Simulation summary

crystal	system	theory	remark	¹¹⁵In nuclear quadrupole coupling constant (C_Q) [MHz]
amorphous InGaZnO4 cooled from the melt at 3 K/ps	In atom (bonded to 6 O at 2.10 to 2.37 Å), undefected host, quenched structure no. 3	LAK on r2SCAN geometries	such values missed their lab check, which had only other elements; a learned potential made the glass	174